Y10Ge3Bi3 (P-62m), (10-12) surface; DFT (r2SCAN); surface energy 0.96 J m-2
wurtzite-stannite Ag2HgSnSe4, (230) slab; r2SCAN+rVV10; surface energy 0.34 J m-2
Sc4Ni3Ga (#166), (01-12) slab, nonmagnetic calculation; DFT (r2SCAN); work function φ 3.29 eV
Sr2GaTaO6 (I4/m); Boltzmann equation in r2SCAN; proportion of the phonon thermal conductivity due to interband tunnelling at room temperature in r2SCAN 12.4 %; highest-to-lowest directional ratio of lattice thermal conductivity κ_l at room temperature obtained by solving the BTE with r2SCAN force constants 1.21; lowest directional κ_L at room temperature (r2SCAN, phonon BTE) 4.16 W/m-K; mean relative phonon linewidth at room temperature (r2SCAN) 3.1 %; orientation-averaged phonon thermal conductivity at room temperature from r²SCAN Boltzmann transport calculations 4.45 W/m-K
CaHfN2 (#166); hybrid DFT (HSE06); calculated direct band gap 2.34 eV; calculated band gap including spin-orbit coupling 1.40 eV
V3P (#86); r2SCAN, from the Fermi surface; average Drude plasma frequency 1.79 eV
Ag4SiO4 (P42/n); DFT (r2SCAN); lattice thermal conductivity along the a axis at room temperature from the Boltzmann transport equation with r2SCAN 1.15 W/m-K; lattice thermal conductivity along the b axis at room temperature (BTE, r2SCAN) 1.15 W/m-K; c-axis κ_lat at room temperature from first-principles Boltzmann transport (r²SCAN) 0.83 W/m-K; Λ_50 at room temperature (phonon BTE, r2SCAN) 3.4 nm; Tr(κ_L)/3 of the isotopically pure material at room temperature (BTE, r2SCAN functional) 1.05 W/m-K; Γ_4ph/Γ_total of heat-carrying phonons at room temperature (r2SCAN, BTE) 21.1 %
antifluorite Mg2Sn (Fm-3m); DFT (r2SCAN); crystal density 3.60 g/cm3; energy relative to competing phases -65 meV per atom; cohesive energy 2.49 eV/atom [measured: density 3.57 g/cm³ (antifluorite)]
Sc3Mg4Al (#71); r2SCAN, from the optical spectrum; Drude plasma frequency 3.32 eV
KGd2CuSe4 (#63); DFT (r2SCAN); magnetization M 0.00 Bohr magnetons per atom
NdMg4Ga2 (#65); DFT (r2SCAN); atomic volume 22.2 Å³/atom
Hf2ZnAl3 (R-3m); DFT (r2SCAN); atomic volume 16.8 Å³/atom
ScHfRh2 (I4/mmm), (100) surface; DFT (r2SCAN); work function φ 4.13 eV
Nb3Se4 (P63/m); r2SCAN, from the Fermi surface; average Drude plasma frequency 1.67 eV
Li2BaSi (#59); r2SCAN, from the Fermi surface; average Drude plasma frequency 0.79 eV
RbTe (#194); DFT (r2SCAN); formation energy -0.99 eV/atom